According to PBE+D3(BJ), a free-standing 2D crystal of ordered Sn0.5Ge0.5Se2 (P2/m) (4 monolayers) has a cleavage energy of 0.39 J/m2.
According to PBE+D2, a free-standing 2D crystal of O1-NiO2 (2 monolayers) has a cleavage energy of 0.38 J/m2.
According to DFT (LDA), a free-standing 2D crystal of GeBi2Te4 (R3m) (2 monolayers) has a cleavage energy of 0.37 J/m2.
At the rev-vdW-DF2 level, a sheet of SnGeBi4Te8 (C2/m) (2 layers) shows a cleavage energy of 0.33 J/m2.
According to PBE+D3, a sheet of Sb2OTe2 (C2/m) (2 layers) has a cleavage energy of 0.42 J/m2.
According to DFT (LDA), a free-standing 2D crystal of GaCCl (P-3m1) (2 monolayers) has a cleavage energy of 0.17 J/m2.
According to PBEsol+D3(BJ), a free-standing 2D crystal of InGaSSe (R3m) (2 monolayers) has a cleavage energy of 0.48 J/m2.
According to PBE+D3(BJ), a free-standing 2D crystal of TiS2 (P-3m1) (2 monolayers) has a cleavage energy of 0.55 J/m2.
According to PBE+D3(BJ), a free-standing 2D crystal of HfSeTe (P3m1) (1-layer) has a cleavage energy of 0.46 J/m2.
At the optB88-vdW level, a sheet of WMoS4 (Pm) (1 layer) shows a cleavage energy of 0.45 J/m2.
According to PET-OMAD-S+D3(BJ) (machine-learned potential), a free-standing 2D crystal of GaS (R-3m) (1-layer) has a cleavage energy of 0.45 J/m2.
At the rev-vdW-DF2 level, a free-standing 2D crystal of AlBCO (P3m1) (1-layer) shows a cleavage energy of 0.41 J/m2.